Simulation summary

Calculations on an In atom (bonded to 5 O; 2.90 Å from the defect) at interstitial H (charge -1; as a hydroxyl; nearest metals Zn at 2.6 Å, In at 2.9 Å, In at 2.9 Å, Ga at 3.0 Å and In at 3.1 Å) in amorphous 3:1:1 indium-gallium-zinc oxide with HSE06 on r²SCAN geometries (remark: such values missed their lab check, which had only other elements; a learned potential made the glass; it may ionize in a larger cell; metals trap two of the electrons, and in HSE06 such forms are almost never as stable as charge +1) yield a quadrupole coupling constant C_Q of ¹¹⁵In of 246 MHz. Calculations on an In atom (bonded to 5 O; 3.74 Å from the defect) at interstitial H (charge -1; as a hydroxyl; nearest metals Zn at 2.5 Å, In at 2.7 Å, In at 2.9 Å, In at 2.9 Å and In at 3.1 Å) in amorphous In-Zn-O with In:Zn = 5:1 with HSE06 on r²SCAN geometries (remark: such values missed their lab check, which had only other elements; a learned potential made the glass; it may ionize in a larger cell; metals trap two of the electrons, and in HSE06 such forms are almost never as stable as charge +1; includes a lasting rearrangement of the glass) yield a quadrupole coupling constant C_Q of ¹¹⁵In of 244 MHz.